DFT results

amorphous SiO2 on amorphous InGaZnO4 (model 2), N on O's site with added H (charge +6; 0.2 Å into the amorphous InGaZnO4 from the interface; nearest its centre are O at 1.4 Å, O at 1.9 Å and N at 1.9 Å) in a stack; PBEsol on HSE06 geometries (remark: atoms' shifts narrowly missed their lab check; one small model of the interface; includes a wider rearrangement of the stack; an unsure alignment); initial-state O 1s binding-energy shift caused by the defect (one atom 2.8 Å from the defect's centre): 1.36 eV; initial-state O 1s binding-energy shift caused by the defect (one atom 3.1 Å from the defect's centre, the lower in value of 2 sorts there): 1.12 eV; initial-state O 1s binding-energy shift caused by the defect (mean over 2 atoms 3.1 Å from the defect's centre, the higher in value of 2 sorts there): 2.49 eV; initial-state Zn 2p binding-energy shift caused by the defect (one atom 3.3 Å from the defect's centre): 0.99 eV; initial-state In 3d binding-energy shift caused by the defect (one atom 3.4 Å from the defect's centre): 1.47 eV; initial-state Ga 2p binding-energy shift caused by the defect (one atom 3.4 Å from the defect's centre): 1.35 eV
tetragonal (P42/nmc) HfO2 with La on 3.12% of the cation sites and H on 1.56% of the anion sites, stress-free, one quasi-random Hf31LaO63H cell; GGA-PBEsol (remark: not checked against measurements; the tetragonal cell is distorted, and is tetragonal only on average; the cell is held, and may deform if free); mean optical permittivity: 5.17